Formula; Space group; System; Functional; Remark; Result
AlN; P63mc; ordered substitutional alloy with Ga occupying 1/8 of the Al sites, wurtzite-type, uncharged Al7GaN8 cell in space group P3m1, under pure shear stress along [-12-10] on (10-10), remaining stresses relaxed; GGA-PBEsol; -; "true shear stress at a shear strain of 21% 17.2 GPa; true shear stress at a shear strain of 22.5% 17.3 GPa; true shear stress at a shear strain of 24.5% 17.1 GPa; true shear stress at a shear strain of 28% 14.7 GPa"
gas-phase reaction GaCl(NH2)2 → GaCl(NH2) + NH2; -; -; a collision-limit estimate on PBE0-D3(BJ); not checked against measurements; "upper limit of log10 k∞ (k∞ in s⁻¹) at 200 °C -20.9; upper limit of log10 k∞ (k∞ in s⁻¹) at 300 °C -14.0; upper limit of log10 k∞ (k∞ in s⁻¹) at 400 °C -9.3"